Calculated properties

## LiCrS2 in C2/m
GGA-PBEsol results
density: 3.426 g/cc
average nearest-neighbour interatomic distance: 2.417 angstrom
unit-cell parameter a: 5.818 angstrom
lattice constant b: 3.441 angstrom
c lattice constant: 5.959 angstrom
lattice parameter β (conventional cell): 90.49 °
measured: LiCrS2 (ordered NiAs type, P-3m1): density 3.26 g/cm³ (X-ray density, X-ray diffraction)

## hafnium platinum selenide (HfPtSe4) in P2/m, under biaxial strain of +2.4% in the (100) plane
PBE+D3(BJ) results
d_max from Se to its first coordination shell: 2.688 angstrom
perpendicular strain ε⊥ along the (100) normal: -2.542 %

## silver indium aluminum oxide (Ag2InAlO4) in P1
HSEsol results
calculated energy band gap: 1.98 eV

## epsilon-iron monosilicide, under biaxial strain of +1% in the (111) plane
TPSS results
E(ε) − E(0): 3.423 meV per atom
mean in-plane normal stress in the tension-positive convention: 5.120 GPa